Simulation summary

gaseous TiClBr3, name: tribromochlorotitanium by binary-encounter-Bethe (BEB) theory on G0W0 levels//ωB97X-D3(BJ) (remark: not checked against measurements) -> peak total electron-impact ionisation cross-section 19.1 Å², electron energy at the ionization cross section maximum 65 eV